1:2 ordered perovskite barium calcium niobate, (01-12) surface plane by band alignment in G0W0 (on r²SCAN's bands) => ionisation energy by G0W0 6.59 eV, electron affinity by G0W0 at the most stable face 1.84 eV
HoKTe4 (P4/nbm), (0 0 1) surface plane by band alignment in G0W0 (on r²SCAN's bands) (remark: 4f levels left out) => ionisation energy by G0W0 2.21 eV, electron affinity by G0W0 at the most stable face 1.26 eV
BaO6PbSi2 (Cmcm), (0 1 0) surface plane, atoms: as cut by band alignment in G0W0 (on r²SCAN's bands) => ionisation energy by G0W0 4.72 eV, electron affinity by G0W0 -1.63 eV
NaBC (P63/mmc), (0001) surface by band alignment in G0W0 (on r²SCAN's bands) => ionisation energy by G0W0 3.87 eV, electron affinity by G0W0 at the most stable face 1.84 eV
zinc thiogallate (P-42m), (0 0 1) surface plane by band alignment in G0W0 (on r²SCAN's bands) (remark: about 1.0 eV more on a face of like energy) => ionisation energy by G0W0 7.16 eV, electron affinity by G0W0 at the most stable face 3.45 eV
CaSnSr (Pnma), (0 1 0) surface plane, atoms: as cut, against: InP by band alignment in G0W0 (on r²SCAN's bands) => ionisation energy by G0W0 3.98 eV, electron affinity by G0W0 3.22 eV, barrier for electrons from InP by G0W0 1.32 eV, barrier for holes from InP by G0W0 -2.01 eV, limiting barrier from InP by G0W0 -2.01 eV
BiSb3Te6 (R3m), (0001) surface by band alignment in G0W0 (on r²SCAN's bands) => ionisation energy by G0W0 5.29 eV, electron affinity by G0W0 at the most stable face 4.74 eV
bismuth tantalate (Pbcn), (1 1 0) surface plane by band alignment in G0W0 (on r²SCAN's bands) => ionisation energy by G0W0 6.85 eV, electron affinity by G0W0 at the most stable face 2.35 eV
silicon ditelluride (Fdd2), (1 1 0) surface plane by band alignment in G0W0 (on r²SCAN's bands) => ionisation energy by G0W0 6.20 eV, electron affinity by G0W0 4.06 eV, margin for making hydrogen at pH 7 by G0W0 -0.04 eV, margin for making oxygen at pH 7 by G0W0 0.95 eV, limiting margin for splitting neutral water by G0W0 at the most stable face -0.04 eV
ZrMo2O8 (C2/c), (001) surface by band alignment in G0W0 (on r²SCAN's bands) (remark: about 0.8 eV more on a face of like energy) => ionisation energy by G0W0 9.30 eV, electron affinity by G0W0 at the most stable face 4.51 eV
La4O12Ti3 (R-3), (0001) surface plane, atoms: as cut by band alignment in G0W0 (on r²SCAN's bands) => ionisation energy by G0W0 5.00 eV, electron affinity by G0W0 0.10 eV
Bi2O5Ti (Cmc21), (3 1 0) surface plane by band alignment in G0W0 (on r²SCAN's bands) => ionisation energy by G0W0 8.01 eV, electron affinity by G0W0 at the most stable face 3.73 eV